Computed values

harmonic transition-state theory on RPBE//rev-vdW-DF2 predicts that the reaction HCl* → Cl* + H* on Ir(111) precovered with 5.8 O per nm² (1.03 nm² cell) (remark: an adsorbed state may be short-lived) has a log10 of the forward rate constant in s⁻¹ (200 °C) of 11.3, a log10 of the forward rate constant in s⁻¹ (300 °C) of 11.5 and a log10 of the forward rate constant in s⁻¹ (400 °C) of 11.6.
harmonic transition-state theory on optB88-vdW//rev-vdW-DF2 predicts that SiH₃CH₂CHCH₂(a) → CH₂CHCH₂(a) + SiH₃(a), NiSi(111), Ni/Si termination (remark: the same calculation in rev-vdW-DF2 missed its lab check on barriers; a much lower path may exist) has a log10 of the forward rate constant in s⁻¹ (200 °C) of -2.9, a log10 of the forward rate constant in s⁻¹ (300 °C) of 0.0, a log10 of the forward rate constant in s⁻¹ (400 °C) of 2.0, a log10 of the backward rate constant in s⁻¹ (300 °C, per site at unit coverages) of -8.6 and a log10 of the reaction probability per collision from the gas (300 °C) of -3.6.
harmonic transition-state theory on RPBE//rev-vdW-DF2 gives the elementary step SiBr₃CH₃* → SiBr₃* + CH₃* over the Si termination of C49-TiSi₂(021) indexed with a < c < b (remark: the reactant is unbound in this method, so this means little) a log10 of the forward rate constant in s⁻¹ (200 °C) of -5.7, a log10 of the forward rate constant in s⁻¹ (300 °C) of -2.3 and a log10 of the forward rate constant in s⁻¹ (400 °C) of 0.0.
harmonic transition-state theory on r2SCAN+rVV10//rev-vdW-DF2 predicts that the reaction Cu(dmap)* → Cu* + dmap* on Al-terminated θ-CuAl2(001) (dmap: 1-dimethylamino-2-propoxide) (remark: the same calculation in rev-vdW-DF2 missed its lab check on barriers; the saddle has no imaginary mode on a rigid slab; the surface itself rearranges) has a log10 of the forward rate constant in s⁻¹ (200 °C) of 8.6, a log10 of the forward rate constant in s⁻¹ (300 °C) of 9.3 and a log10 of the forward rate constant in s⁻¹ (400 °C) of 9.8.
harmonic transition-state theory on rev-vdW-DF2 gives the reaction CH3OH* → CH2OH* + H* on N-terminated ε-TaN(10-11) (remark: this method missed its lab check on barriers) a log10 of the forward rate constant in s⁻¹ (200 °C) of 4.5, a log10 of the forward rate constant in s⁻¹ (300 °C) of 5.8, a log10 of the forward rate constant in s⁻¹ (400 °C) of 6.7, a log10 of the backward rate constant in s⁻¹ (300 °C, per site at unit coverages) of 0.2 and a log10 of the reaction probability per collision from the gas (300 °C) of 0.0.
harmonic transition-state theory on r2SCAN+rVV10//rev-vdW-DF2 gives CH₂CH(a) → CH₂C(a) + H(a) on NiAl(110)-Al/Ni (remark: the same calculation in rev-vdW-DF2 missed its lab check on barriers) a log10 of the forward rate constant in s⁻¹ (200 °C) of 8.8, a log10 of the forward rate constant in s⁻¹ (300 °C) of 9.6, a log10 of the forward rate constant in s⁻¹ (400 °C) of 10.2 and a log10 of the backward rate constant in s⁻¹ (300 °C, per site at unit coverages) of 7.4.
harmonic transition-state theory on rev-vdW-DF2 gives the elementary step HCOOH* → CHOH* + O* on CO-covered Rh(111) with 6.0 preadsorbed CO per nm² (1.01 nm² cell) (remark: this method missed its lab check on clean surfaces' barriers) a log10 of the forward rate constant in s⁻¹ (200 °C) of -2.0, a log10 of the forward rate constant in s⁻¹ (300 °C) of 0.4, a log10 of the forward rate constant in s⁻¹ (400 °C) of 2.0, a log10 of the backward rate constant in s⁻¹ (300 °C, per site at unit coverages) of 6.5 and a log10 of the reaction probability per collision from the gas (300 °C, if the layer doesn't block it) of -7.7.
harmonic transition-state theory on rev-vdW-DF2 predicts that *CH₂CHOH → *CH₂COH + *H over Ni(111) (remark: this method missed its lab check on barriers) has a log10 of the forward rate constant in s⁻¹ (200 °C) of 8.8, a log10 of the forward rate constant in s⁻¹ (300 °C) of 9.5, a log10 of the forward rate constant in s⁻¹ (400 °C) of 10.0, a log10 of the backward rate constant in s⁻¹ (300 °C, per site at unit coverages) of 7.8 and a log10 of the reaction probability per collision from the gas (300 °C) of 0.0.
harmonic transition-state theory on RPBE//rev-vdW-DF2 gives CH₃CH* dissociation to CH₃C* and H* on Mo/Si-terminated t-MoSi₂(110) a log10 of the forward rate constant in s⁻¹ (200 °C) of 12.2, a log10 of the forward rate constant in s⁻¹ (300 °C) of 12.4, a log10 of the forward rate constant in s⁻¹ (400 °C) of 12.5 and a log10 of the backward rate constant in s⁻¹ (300 °C, per site at unit coverages) of 6.5.
harmonic transition-state theory on optB88-vdW//rev-vdW-DF2 gives the reaction ScCl₃* + AlH₂* → AlH₂Cl* + ScCl₂* on the Al/Sc-terminated Al₃Sc(111) surface (remark: the same calculation in rev-vdW-DF2 missed its lab check on barriers; the saddle is only one stage's, and another may be higher; DFT didn't follow the whole path) a log10 of the forward rate constant in s⁻¹ (200 °C, per site at unit coverages) of 2.3, a log10 of the forward rate constant in s⁻¹ (300 °C, per site at unit coverages) of 4.3, a log10 of the forward rate constant in s⁻¹ (400 °C, per site at unit coverages) of 5.6 and a log10 of the backward rate constant in s⁻¹ (300 °C, per site at unit coverages) of 13.1.
harmonic transition-state theory on rev-vdW-DF2 gives the conversion of surface-bound CH₃NC(CH₃)(O)NCH₃ to Me-amd and atomic oxygen adsorbates on ruthenium (10-15) (Me-amd: N,N'-dimethylacetamidinate) (remark: this method missed its lab check on barriers) a log10 of the forward rate constant in s⁻¹ (200 °C) of 8.5, a log10 of the forward rate constant in s⁻¹ (300 °C) of 9.4, a log10 of the forward rate constant in s⁻¹ (400 °C) of 10.1 and a log10 of the backward rate constant in s⁻¹ (300 °C, per site at unit coverages) of -4.9.
harmonic transition-state theory on rev-vdW-DF2 gives the formation of CNH* and H* from adsorbed CHNH on (010)-oriented ScSi with Sc/Si surface termination (Miller indices for c < a < b) (remark: this method missed its lab check on barriers) a log10 of the forward rate constant in s⁻¹ (200 °C) of 5.1, a log10 of the forward rate constant in s⁻¹ (300 °C) of 6.5, a log10 of the forward rate constant in s⁻¹ (400 °C) of 7.5 and a log10 of the backward rate constant in s⁻¹ (300 °C, per site at unit coverages) of 5.7.
harmonic transition-state theory on RPBE//rev-vdW-DF2 gives CH₃CHCH* decomposition to CH₃CCH* + H* over Mo/N-terminated β-Mo₂N(001) a log10 of the forward rate constant in s⁻¹ (200 °C) of 10.4, a log10 of the forward rate constant in s⁻¹ (300 °C) of 10.9, a log10 of the forward rate constant in s⁻¹ (400 °C) of 11.3 and a log10 of the backward rate constant in s⁻¹ (300 °C, per site at unit coverages) of 8.8.
harmonic transition-state theory on rev-vdW-DF2 predicts that CH₃N(C)CH₃(a) → N(CH₃)₂(a) + C(a), RhAl(110), Al/Rh termination (remark: this method missed its lab check on barriers) has a log10 of the forward rate constant in s⁻¹ (200 °C) of -6.0, a log10 of the forward rate constant in s⁻¹ (300 °C) of -2.7, a log10 of the forward rate constant in s⁻¹ (400 °C) of -0.4 and a log10 of the backward rate constant in s⁻¹ (300 °C, per site at unit coverages) of 10.3.
harmonic transition-state theory on optB88-vdW//rev-vdW-DF2 gives the reaction WH2Cp2* → WH2(cyclo[CCHCHCHCH])(Cp)* + H* on W(110) (remark: the same calculation in rev-vdW-DF2 missed its lab check on barriers; it probably has a faster way to split) a log10 of the forward rate constant in s⁻¹ (200 °C) of 6.4, a log10 of the forward rate constant in s⁻¹ (300 °C) of 7.7, a log10 of the forward rate constant in s⁻¹ (400 °C) of 8.6, a log10 of the backward rate constant in s⁻¹ (300 °C, per site at unit coverages) of -0.2 and a log10 of the reaction probability per collision from the gas (300 °C) of 0.0.
harmonic transition-state theory on rev-vdW-DF2 predicts that the reaction Ni(tmeda)* → Ni(CH3N(CH3)CH2CHN(CH3)CH3)* + H* on Si-terminated NiSi2(111) (tmeda: tetramethylethylenediamine) (remark: this method missed its lab check on barriers) has a log10 of the forward rate constant in s⁻¹ (200 °C) of 1.4, a log10 of the forward rate constant in s⁻¹ (300 °C) of 3.7, a log10 of the forward rate constant in s⁻¹ (400 °C) of 5.3 and a log10 of the backward rate constant in s⁻¹ (300 °C, per site at unit coverages) of 4.1.
harmonic transition-state theory on RPBE//rev-vdW-DF2 predicts that Mo(CH₂CHCH₂)(CO)₂(ads) → Mo(CH₂CHCH₂)(CO)(ads) + CO(ads) on Mo(110) has a log10 of the forward rate constant in s⁻¹ (200 °C) of 13.0, a log10 of the forward rate constant in s⁻¹ (300 °C) of 13.1, a log10 of the forward rate constant in s⁻¹ (400 °C) of 13.1 and a log10 of the backward rate constant in s⁻¹ (300 °C, per site at unit coverages) of 10.8.
harmonic transition-state theory on optB88-vdW//rev-vdW-DF2 gives CH₃OH* ⟶ CH₃O* + H* at the Al-terminated (110) facet of γ-phase TiAl (remark: the same calculation in rev-vdW-DF2 missed its lab check on barriers) a log10 of the forward rate constant in s⁻¹ (200 °C) of 11.0, a log10 of the forward rate constant in s⁻¹ (300 °C) of 11.3, a log10 of the forward rate constant in s⁻¹ (400 °C) of 11.6, a log10 of the backward rate constant in s⁻¹ (300 °C, per site at unit coverages) of -0.6 and a log10 of the reaction probability per collision from the gas (300 °C) of 0.0.
harmonic transition-state theory on r2SCAN+rVV10//rev-vdW-DF2 gives the HfSi(210) surface reaction CH₃NH₂* → CH₃NH* + H* (Si-terminated slab, cell edges b < c < a) (remark: the same calculation in rev-vdW-DF2 missed its lab check on barriers) a log10 of the forward rate constant in s⁻¹ (200 °C) of 1.9, a log10 of the forward rate constant in s⁻¹ (300 °C) of 3.8, a log10 of the forward rate constant in s⁻¹ (400 °C) of 5.1, a log10 of the backward rate constant in s⁻¹ (300 °C, per site at unit coverages) of 7.1 and a log10 of the reaction probability per collision from the gas (300 °C) of -0.1.
harmonic transition-state theory on r2SCAN+rVV10//rev-vdW-DF2 gives the TiCl₄ + AlH₂ → AlH₂Cl + TiCl₃ reaction with all species adsorbed on Al-terminated Al₃Ti(110) (remark: the same calculation in rev-vdW-DF2 missed its lab check on barriers; may include the slab's own magnetism) a log10 of the forward rate constant in s⁻¹ (200 °C, per site at unit coverages) of 9.9, a log10 of the forward rate constant in s⁻¹ (300 °C, per site at unit coverages) of 10.5, a log10 of the forward rate constant in s⁻¹ (400 °C, per site at unit coverages) of 10.9 and a log10 of the backward rate constant in s⁻¹ (300 °C, per site at unit coverages) of 9.5.
harmonic transition-state theory on optB88-vdW//rev-vdW-DF2 predicts that CH₄(a) → CH₃(a) + H(a) on CoAl(110)-Al/Co (remark: the same calculation in rev-vdW-DF2 missed its lab check on barriers) has a log10 of the forward rate constant in s⁻¹ (200 °C) of 4.3, a log10 of the forward rate constant in s⁻¹ (300 °C) of 5.4, a log10 of the forward rate constant in s⁻¹ (400 °C) of 6.2, a log10 of the backward rate constant in s⁻¹ (300 °C, per site at unit coverages) of 4.6 and a log10 of the reaction probability per collision from the gas (300 °C) of -5.9.
harmonic transition-state theory on rev-vdW-DF2 gives the reaction WCl6* + SiH3* → WCl5* + SiH3Cl* on Si-terminated tetragonal WSi2(112) (remark: this method missed its lab check on barriers; no saddle, as the path falls straight to the products) a log10 of the forward rate constant in s⁻¹ (200 °C, per site at unit coverages) of 9.2, a log10 of the forward rate constant in s⁻¹ (300 °C, per site at unit coverages) of 9.5, a log10 of the forward rate constant in s⁻¹ (400 °C, per site at unit coverages) of 9.7 and a log10 of the backward rate constant in s⁻¹ (300 °C, per site at unit coverages) of 6.9.
harmonic transition-state theory on r2SCAN+rVV10//rev-vdW-DF2 predicts that the dissociation of Zn(C₂H₅)(hfac)* into Zn(C₂H₅)* and hfac* on Cu(111) (hfac: hexafluoroacetylacetonate) (remark: the same calculation in rev-vdW-DF2 missed its lab check on barriers) has a log10 of the forward rate constant in s⁻¹ (200 °C) of 10.0, a log10 of the forward rate constant in s⁻¹ (300 °C) of 10.5, a log10 of the forward rate constant in s⁻¹ (400 °C) of 10.8, a log10 of the backward rate constant in s⁻¹ (300 °C, per site at unit coverages) of 11.5 and a log10 of the reaction probability per collision from the gas (300 °C) of 0.0.
harmonic transition-state theory on optB88-vdW//rev-vdW-DF2 predicts that the reaction Me-amd* → CH3CNCH3* + CH3N* on Si-terminated MnP-type RhSi(011) (axes b < a < c) (Me-amd: N,N'-dimethylacetamidinate) (remark: the same calculation in rev-vdW-DF2 missed its lab check on barriers) has a log10 of the forward rate constant in s⁻¹ (200 °C) of 1.6, a log10 of the forward rate constant in s⁻¹ (300 °C) of 3.6, a log10 of the forward rate constant in s⁻¹ (400 °C) of 5.0 and a log10 of the backward rate constant in s⁻¹ (300 °C, per site at unit coverages) of 10.7.